Calculated properties

Fe3Ir13 (space group Amm2) / GGA-PBEsol / total magnetic moment per atom: 0.39 μ_B/atom
KFeO$_3$ (space group R$\bar{3}$, rhombohedral) / MACE-MPA-0+D3(BJ) (machine-learned potential) / bulk modulus: 51 GPa
La$_6$CoSn$_2$ (space group P$\bar{6}$2m, hexagonal) / GGA-PBEsol / cell volume per atom: 29.0 Å³ per atom
C$_3$H$_{12}$AlN (space group R3m, rhombohedral), +1.2% biaxial strain in the (11-20) plane / HSE06+D3 / electron effective mass: 1.61 m0